Computed values

monoclinic CaMgF$_{4}$ in C2/c, No. 15 was studied in G₀W₀@r²SCAN, where its calculated E$_{g}$^dir (G0W0+SOC) equals 11.89 eV and its calculated minimum direct gap minus fundamental gap from G0W0 with spin-orbit coupling equals 0.04 eV.

Within G₀W₀@r²SCAN (with r²SCAN's spin-orbit coupling added), orthorhombic Cs$_{2}$HfO$_{3}$ in Cmcm, No. 63 is found to have a calculated E$_{g}$^dir (G0W0+SOC) of 6.22 eV and a calculated minimum direct gap minus fundamental gap from G0W0 with spin-orbit coupling of 0.04 eV.